Relaxed structures from a DFT study of Se on Si's site at the perfect 60° dislocation in Si (Fd-3m)

They can include metastable forms and reference structures, such as a clean host or a free molecule. Learned potentials proposed many of the starting structures, and made any amorphous part.

The defect in the dipole's cell (SeSi575), relaxed in r2SCAN:
576
Lattice="18.2425 -18.9558 -1.0481 21.6862 18.9558 0.6063 0 0 15.3992" pbc="T T T"
Si 23.818 -0.415 -0.156
Si 17.625 -2.761 -0.058
Si 25.961 0.418 -0.141
Si 19.827 -16.195 0.004
Si 22.108 -15.394 0.019
Si 15.475 -3.597 0.007
Si 22.103 -3.563 -0.025
Si 24.313 -2.751 0
Si 15.477 -15.429 0.052
Si 15.641 -13.081 0.127
Si 22.276 -13.028 0.07
Si 24.548 -12.266 0.112
Si 17.846 -12.247 0.083
Si 17.89 -9.889 0.104
Si 24.594 -9.873 0.111
Si 20.101 -9.083 0.081
Si 13.497 -6.834 0.142
Si 20.047 -6.721 0.053
Si 26.842 -6.654 0.132
Si 15.639 -5.95 0.086
Si 22.258 -5.927 0.054
Si 11.293 -3.178 0.141
Si 13.54 -9.153 0.17
Si 26.849 -9.076 0.172
Si 29.091 -5.764 0.202
Si 29.096 -3.306 0.158
Si 11.34 -9.886 0.335
Si 10.888 -0.929 0.329
Si 31.532 -2.631 0.36
Si 9.124 -6.142 0.475
Si 38.796 -0.426 0.509
Si 32.269 -0.331 0.478
Si 34.531 0.399 0.533
Si 6.908 -6.781 0.594
Si 9.137 -3.855 0.584
Si 34.939 2.736 0.71
Si 4.978 -2.737 0.751
Si 30.809 3.825 0.899
Si 33.029 6.762 0.874
Si 5.426 -0.402 0.966
Si 7.702 0.316 1.036
Si 1.139 0.422 0.968
Si 30.815 6.115 0.997
Si 8.398 2.624 1.133
Si 28.597 9.866 1.127
Si 28.687 3.054 1.292
Si 10.84 3.291 1.343
Si 10.84 5.744 1.298
Si 26.454 6.772 1.285
Si 13.084 9.059 1.319
Si 26.408 9.106 1.271
Si 24.292 13.077 1.341
Si 29.084 0.784 1.389
Si 17.674 5.911 1.432
Si 24.298 5.93 1.376
Si 13.092 6.634 1.362
Si 19.885 6.711 1.426
Si 19.832 9.074 1.397
Si 15.338 9.86 1.375
Si 22.041 9.882 1.368
Si 22.087 12.242 1.39
Si 15.384 12.253 1.375
Si 17.655 13.02 1.412
Si 24.444 15.429 1.413
Si 15.622 2.725 1.497
Si 22.316 2.742 1.532
Si 17.831 3.547 1.515
Si 24.471 3.58 1.463
Si 17.824 15.386 1.462
Si 20.104 16.191 1.472
Si 13.973 -0.457 1.675
Si 20.532 -0.415 1.736
Si 16.113 0.388 1.666
Si 27.139 -0.33 1.845
Si 22.708 0.401 1.751
Si 18.757 -15.394 1.938
Si 18.753 -3.567 1.884
Si 14.374 -2.807 1.927
Si 20.938 -2.762 1.877
Si 16.521 -16.237 1.959
Si 18.933 -13.036 1.998
Si 21.17 -12.234 1.995
Si 21.219 -9.868 2.006
Si 16.797 -9.096 2.035
Si 23.456 -9.081 2.026
Si 16.736 -6.743 2.012
Si 23.416 -6.704 1.992
Si 18.921 -5.927 1.97
Si 25.65 -5.895 2.034
Si 12.36 -3.905 2.045
Si 25.536 -3.514 1.959
Si 27.775 -2.634 2.025
Si 14.585 -12.262 2.063
Si 14.614 -9.925 2.092
Si 27.973 -9.922 2.116
Si 30.228 -6.625 2.146
Si 12.433 -6.188 2.119
Si 32.514 -5.884 2.249
Si 10.238 -9.162 2.297
Si 32.64 -3.498 2.287
Si 34.984 -2.763 2.35
Si 31.25 0.68 2.349
Si 10.227 -6.861 2.36
Si 35.525 -0.439 2.449
Si 5.859 -5.958 2.541
Si 8.118 -2.947 2.544
Si 37.781 0.38 2.457
Si 5.929 -3.629 2.642
Si 33.976 3.612 2.67
Si 10.842 -0.895 2.775
Si 31.776 2.93 2.769
Si 34.067 5.942 2.77
Si 2.182 -0.388 2.894
Si 4.468 0.416 2.933
Si 8.562 -0.664 2.956
Si 4.952 2.75 2.992
Si 29.718 6.829 2.964
Si 29.698 9.133 3.024
Si 7.297 3.471 3.06
Si 7.42 5.861 3.094
Si 27.557 6.033 3.206
Si 9.708 6.6 3.2
Si 11.961 9.9 3.227
Si 25.314 9.92 3.193
Si 25.342 12.254 3.239
Si 12.149 2.625 3.324
Si 27.65 3.705 3.308
Si 14.284 5.876 3.308
Si 16.518 6.691 3.344
Si 23.192 6.728 3.303
Si 16.477 9.07 3.309
Si 23.136 9.083 3.281
Si 18.714 9.86 3.321
Si 18.764 12.228 3.333
Si 21.002 13.034 3.325
Si 25.561 2.788 3.411
Si 14.397 3.494 3.386
Si 21.181 3.558 3.439
Si 21.008 5.916 3.354
Si 21.177 15.394 3.386
Si 23.417 16.233 3.364
Si 12.688 0.306 3.503
Si 18.997 2.748 3.459
Si 17.219 -0.422 3.635
Si 19.382 0.401 3.632
Si 23.896 -0.401 3.711
Si 26.051 0.477 3.742
Si 22.104 -3.557 3.824
Si 17.633 -2.765 3.8
Si 19.822 -16.192 3.856
Si 15.483 -15.433 3.9
Si 22.102 -15.387 3.869
Si 22.274 -13.023 3.919
Si 17.848 -12.249 3.933
Si 20.102 -9.083 3.93
Si 20.048 -6.719 3.9
Si 15.64 -5.954 3.941
Si 22.26 -5.924 3.903
Si 15.486 -3.6 3.853
Si 11.217 -2.996 3.855
Si 24.319 -2.746 3.852
Si 15.64 -13.078 3.969
Si 24.546 -12.262 3.96
Si 17.891 -9.889 3.953
Si 24.593 -9.872 3.96
Si 13.547 -9.18 4.049
Si 26.848 -9.077 4.022
Si 13.511 -6.869 4.046
Si 26.839 -6.653 3.981
Si 29.09 -5.769 4.044
Si 29.083 -3.319 4.001
Si 11.341 -9.902 4.19
Si 31.514 -2.655 4.204
Si 9.134 -6.092 4.312
Si 32.123 -0.333 4.267
Si 34.445 0.399 4.348
Si 6.918 -6.748 4.435
Si 9.13 -3.793 4.408
Si 38.812 -0.432 4.37
Si 5.003 -2.739 4.614
Si 34.946 2.728 4.56
Si 33.023 6.745 4.728
Si 1.131 0.426 4.817
Si 30.811 3.787 4.76
Si 30.809 6.086 4.849
Si 5.526 -0.415 4.855
Si 7.872 0.295 4.972
Si 8.43 2.63 4.993
Si 28.598 9.899 4.969
Si 26.425 6.857 5.092
Si 26.394 9.17 5.102
Si 10.855 3.299 5.201
Si 10.846 5.748 5.153
Si 24.295 5.947 5.225
Si 13.096 6.635 5.214
Si 13.086 9.059 5.171
Si 19.832 9.074 5.245
Si 15.34 9.858 5.227
Si 22.043 9.883 5.213
Si 15.388 12.249 5.228
Si 22.089 12.244 5.238
Si 24.298 13.072 5.187
Si 15.615 2.726 5.345
Si 28.725 2.97 5.273
Si 24.446 3.593 5.317
Si 17.673 5.909 5.282
Si 19.885 6.709 5.275
Si 17.658 13.014 5.263
Si 17.83 15.377 5.315
Si 24.46 15.427 5.268
Si 20.107 16.187 5.322
Si 22.302 2.754 5.381
Si 17.832 3.542 5.366
Si 13.843 -0.499 5.5
Si 16.01 0.379 5.504
Si 20.54 -0.414 5.572
Si 22.699 0.41 5.573
Si 18.759 -3.57 5.739
Si 20.941 -2.76 5.728
Si 27.244 -0.326 5.712
Si 16.517 -16.235 5.814
Si 18.756 -15.397 5.795
Si 21.169 -12.235 5.848
Si 23.416 -6.703 5.843
Si 18.929 -5.928 5.821
Si 12.289 -3.733 5.809
Si 25.539 -3.509 5.81
Si 14.377 -2.808 5.765
Si 18.931 -13.038 5.851
Si 14.603 -12.274 5.918
Si 21.218 -9.868 5.858
Si 16.804 -9.093 5.886
Si 23.456 -9.082 5.877
Si 16.746 -6.739 5.862
Si 12.387 -6.058 5.935
Si 25.65 -5.892 5.885
Si 27.787 -2.644 5.877
Si 14.633 -9.948 5.951
Si 27.974 -9.918 5.967
Si 30.228 -6.618 5.996
Si 10.242 -9.138 6.136
Si 32.516 -5.88 6.098
Si 32.642 -3.493 6.135
Si 10.22 -6.835 6.199
Si 34.984 -2.763 6.195
Si 31.381 0.65 6.247
Si 35.487 -0.431 6.267
Si 37.763 0.384 6.295
Si 5.876 -5.946 6.396
Si 8.18 -2.943 6.417
Si 29.099 0.886 6.399
Si 5.973 -3.615 6.506
Si 34.016 3.622 6.527
Si 31.83 2.936 6.618
Si 34.083 5.95 6.621
Si 2.165 -0.39 6.727
Si 4.431 0.425 6.745
Si 4.951 2.754 6.834
Si 29.711 6.862 6.793
Si 8.764 -0.719 6.913
Si 7.297 3.485 6.9
Si 7.419 5.87 6.94
Si 29.702 9.161 6.861
Si 27.506 6.183 7.018
Si 9.707 6.606 7.049
Si 25.313 9.94 7.048
Si 27.568 3.899 7.067
Si 23.136 9.096 7.131
Si 11.961 9.904 7.077
Si 25.351 12.272 7.094
Si 12.152 2.595 7.182
Si 25.563 2.796 7.24
Si 14.394 3.484 7.239
Si 14.282 5.869 7.16
Si 21.011 5.92 7.205
Si 16.516 6.687 7.195
Si 23.192 6.743 7.15
Si 16.477 9.066 7.16
Si 18.714 9.857 7.171
Si 18.764 12.224 7.185
Si 21.001 13.029 7.174
Si 21.172 15.389 7.235
Si 23.407 16.228 7.207
Si 19.001 2.75 7.315
Si 21.186 3.561 7.298
Si 12.752 0.282 7.428
Si 17.221 -0.415 7.455
Si 23.823 -0.4 7.535
Si 19.398 0.403 7.469
Si 25.96 0.448 7.533
Si 17.627 -2.757 7.644
Si 19.829 -16.198 7.708
Si 22.11 -15.394 7.721
Si 15.477 -3.593 7.708
Si 22.106 -3.556 7.675
Si 24.315 -2.737 7.699
Si 15.488 -15.433 7.767
Si 15.644 -13.082 7.83
Si 22.277 -13.028 7.771
Si 24.549 -12.265 7.813
Si 17.848 -12.247 7.786
Si 17.892 -9.888 7.805
Si 24.595 -9.871 7.812
Si 20.103 -9.081 7.783
Si 13.501 -6.827 7.841
Si 20.049 -6.718 7.753
Si 26.843 -6.647 7.831
Si 15.643 -5.945 7.786
Si 22.261 -5.922 7.755
Si 11.295 -3.173 7.841
Si 13.546 -9.144 7.868
Si 26.85 -9.073 7.873
Si 29.094 -5.761 7.897
Si 29.097 -3.306 7.854
Si 11.346 -9.871 8.031
Si 10.888 -0.925 8.029
Si 31.537 -2.641 8.058
Si 9.126 -6.133 8.174
Si 38.8 -0.428 8.219
Si 32.237 -0.335 8.163
Si 34.511 0.391 8.225
Si 6.909 -6.767 8.293
Si 9.139 -3.847 8.284
Si 34.953 2.727 8.425
Si 4.979 -2.739 8.45
Si 30.813 3.862 8.562
Si 33.037 6.779 8.566
Si 5.427 -0.404 8.666
Si 7.702 0.315 8.736
Si 1.143 0.418 8.674
Si 30.82 6.146 8.675
Si 8.398 2.623 8.832
Si 28.594 9.884 8.821
Si 29.049 0.926 8.854
Si 28.657 3.183 8.961
Si 10.84 3.291 9.042
Si 10.841 5.744 8.998
Si 26.406 6.882 8.957
Si 13.085 9.059 9.02
Si 26.383 9.188 8.967
Si 24.294 13.074 9.039
Si 17.675 5.913 9.132
Si 24.288 5.955 9.075
Si 13.093 6.634 9.062
Si 19.886 6.713 9.125
Si 19.833 9.075 9.096
Si 15.34 9.858 9.077
Si 22.042 9.885 9.066
Si 22.088 12.243 9.089
Si 15.387 12.25 9.079
Si 17.658 13.016 9.114
Si 24.445 15.426 9.113
Si 15.623 2.727 9.197
Si 22.321 2.755 9.241
Si 17.832 3.549 9.215
Si 24.469 3.605 9.156
Si 17.827 15.383 9.167
Si 20.108 16.188 9.175
Si 13.974 -0.454 9.377
Si 20.552 -0.405 9.442
Si 16.113 0.391 9.37
Si 27.196 -0.283 9.477
Si 22.734 0.416 9.456
Si 18.763 -15.394 9.644
Si 18.759 -3.562 9.585
Si 14.376 -2.803 9.627
Si 20.945 -2.754 9.578
Si 16.53 -16.24 9.669
Si 18.936 -13.035 9.7
Si 21.173 -12.23 9.696
Si 21.223 -9.863 9.707
Si 16.798 -9.094 9.735
Si 23.46 -9.074 9.726
Si 16.739 -6.74 9.712
Si 23.423 -6.693 9.691
Si 18.924 -5.922 9.67
Si 25.657 -5.878 9.733
Si 12.362 -3.899 9.745
Si 25.549 -3.49 9.655
Si 27.79 -2.603 9.716
Si 14.584 -12.261 9.762
Si 14.613 -9.924 9.79
Si 27.973 -9.921 9.816
Si 30.226 -6.621 9.846
Si 12.438 -6.181 9.819
Si 10.245 -9.144 9.993
Si 32.514 -5.884 9.951
Si 32.636 -3.498 9.992
Si 31.164 0.699 9.977
Si 10.232 -6.846 10.061
Si 34.979 -2.765 10.051
Si 35.501 -0.437 10.148
Si 5.859 -5.955 10.245
Si 8.118 -2.945 10.245
Si 37.767 0.381 10.16
Si 5.929 -3.627 10.344
Si 31.751 2.925 10.422
Si 33.962 3.615 10.369
Si 10.841 -0.894 10.475
Si 34.063 5.944 10.46
Si 2.187 -0.393 10.599
Si 4.471 0.414 10.636
Si 29.729 6.868 10.64
Si 8.562 -0.663 10.657
Si 4.955 2.749 10.693
Si 29.705 9.166 10.72
Si 7.299 3.47 10.76
Si 7.421 5.86 10.794
Si 27.57 3.93 10.868
Si 27.525 6.21 10.872
Si 9.708 6.601 10.9
Si 11.96 9.902 10.926
Si 25.304 9.942 10.913
Si 12.148 2.626 11.023
Si 14.284 5.876 11.008
Si 16.518 6.691 11.045
Si 23.185 6.739 11.004
Si 16.478 9.069 11.011
Si 23.131 9.092 10.985
Si 18.716 9.859 11.023
Si 18.766 12.226 11.036
Si 25.338 12.269 10.952
Si 21.004 13.031 11.027
Si 25.576 2.826 11.104
Si 14.395 3.494 11.086
Si 21.177 3.562 11.142
Si 21.004 5.92 11.057
Si 21.179 15.391 11.089
Si 23.42 16.227 11.068
Si 12.686 0.307 11.204
Si 18.994 2.749 11.162
Si 17.223 -0.423 11.336
Si 19.389 0.402 11.332
Si 23.966 -0.363 11.41
Si 26.147 0.527 11.419
Si 22.121 -3.538 11.523
Si 17.633 -2.766 11.5
Si 19.828 -16.193 11.557
Si 15.474 -15.43 11.599
Si 22.106 -15.386 11.569
Si 22.276 -13.022 11.619
Si 17.847 -12.246 11.632
Si 20.106 -9.076 11.63
Si 20.055 -6.71 11.599
Si 15.637 -5.958 11.641
Si 22.27 -5.909 11.602
Si 15.485 -3.602 11.553
Si 11.216 -2.995 11.556
Si 24.341 -2.72 11.552
Si 15.637 -13.076 11.668
Si 24.547 -12.261 11.659
Si 17.893 -9.885 11.652
Si 24.595 -9.869 11.659
Si 13.538 -9.19 11.748
Si 26.849 -9.074 11.721
Si 13.507 -6.876 11.746
Si 26.84 -6.649 11.68
Si 29.087 -5.762 11.744
Si 29.082 -3.311 11.696
Si 11.328 -9.913 11.885
Si 31.498 -2.646 11.9
Si 32.05 -0.31 11.929
Si 9.134 -6.09 12.015
Si 34.398 0.409 12.035
Si 6.918 -6.746 12.139
Si 9.13 -3.791 12.11
Si 38.807 -0.433 12.068
Si 5.003 -2.74 12.317
Si 34.932 2.73 12.255
Si 30.816 3.791 12.434
Si 33.012 6.728 12.42
Si 1.128 0.426 12.516
Si 30.779 6.093 12.536
Si 5.528 -0.415 12.557
Si 7.873 0.294 12.674
Si 8.431 2.629 12.694
Si 28.599 9.9 12.674
Se 28.632 2.924 12.766
Si 26.414 6.872 12.818
Si 26.392 9.184 12.822
Si 10.855 3.299 12.901
Si 10.846 5.748 12.853
Si 24.288 5.954 12.926
Si 13.095 6.636 12.913
Si 13.085 9.06 12.871
Si 19.832 9.073 12.949
Si 15.339 9.859 12.928
Si 22.042 9.883 12.92
Si 15.386 12.25 12.93
Si 22.089 12.243 12.943
Si 24.299 13.071 12.903
Si 15.611 2.725 13.044
Si 24.444 3.602 13.011
Si 17.671 5.908 12.984
Si 19.884 6.709 12.979
Si 17.656 13.014 12.964
Si 17.826 15.378 13.016
Si 24.461 15.426 12.977
Si 20.104 16.186 13.023
Si 22.301 2.753 13.08
Si 17.828 3.541 13.066
Si 13.841 -0.503 13.198
Si 16.009 0.377 13.201
Si 20.559 -0.411 13.266
Si 22.726 0.414 13.268
Si 18.762 -3.568 13.437
Si 20.946 -2.758 13.426
Si 27.265 -0.31 13.444
Si 16.515 -16.234 13.507
Si 18.754 -15.395 13.49
Si 18.931 -13.037 13.548
Si 21.169 -12.233 13.546
Si 23.419 -6.7 13.542
Si 18.93 -5.927 13.52
Si 12.287 -3.739 13.509
Si 25.546 -3.505 13.51
Si 14.374 -2.812 13.464
Si 14.596 -12.276 13.616
Si 14.628 -9.95 13.65
Si 21.22 -9.866 13.556
Si 16.801 -9.094 13.584
Si 23.458 -9.079 13.575
Si 16.746 -6.739 13.561
Si 12.383 -6.065 13.635
Si 25.654 -5.89 13.586
Si 27.795 -2.634 13.581
Si 27.974 -9.917 13.665
Si 30.224 -6.615 13.696
Si 10.238 -9.151 13.837
Si 32.509 -5.872 13.796
Si 32.634 -3.481 13.833
Si 10.216 -6.845 13.899
Si 34.976 -2.756 13.892
Si 35.465 -0.423 13.953
Si 37.749 0.387 13.985
Si 31.394 0.644 13.96
Si 5.876 -5.949 14.101
Si 8.179 -2.945 14.119
Si 5.973 -3.618 14.208
Si 33.977 3.623 14.207
Si 31.774 2.929 14.329
Si 34.071 5.947 14.32
Si 2.164 -0.388 14.425
Si 4.43 0.427 14.444
Si 29.192 0.463 14.481
Si 4.953 2.755 14.534
Si 29.721 6.84 14.507
Si 8.764 -0.72 14.615
Si 7.298 3.486 14.6
Si 7.42 5.871 14.639
Si 29.697 9.146 14.563
Si 27.536 6.103 14.695
Si 9.708 6.607 14.748
Si 27.57 3.798 14.807
Si 23.138 9.091 14.837
Si 11.96 9.907 14.776
Si 25.32 9.922 14.776
Si 25.355 12.259 14.809
Si 12.15 2.594 14.882
Si 25.537 2.749 14.923
Si 14.392 3.483 14.939
Si 14.28 5.868 14.86
Si 21.011 5.917 14.908
Si 16.514 6.686 14.895
Si 23.194 6.737 14.86
Si 16.475 9.065 14.86
Si 18.712 9.857 14.873
Si 18.762 12.224 14.885
Si 20.998 13.029 14.876
Si 21.17 15.388 14.935
Si 23.404 16.232 14.909
Si 18.998 2.747 15.011
Si 21.182 3.557 14.996
Si 17.22 -0.418 15.149
Si 12.75 0.279 15.127
Si 19.398 0.4 15.159
